Computed values

intermetallic Nb3V5Ag (Imm2, #44) by PET-OMat-S (machine-learned potential) => average volume per atom 15.7 Å³ per atom
Mn3CoNi4 (I4/mmm), on the lattice of Mn3PtNi4 by PBEsol => average distance from each atom to its closest neighbor 2.499 Å, mean Co-site bond distance (CN = 12) 2.531 Å